With vdW-DF-cx, we obtain for Fe₅Hg in Cmmm, No. 65 a total magnetic moment per atom of 2.06 μB per atom.

With r²SCAN, we obtain for TaV₄Mo in Cmmm, No. 65 a Debye temperature from elastic wave velocities of 345.2 K.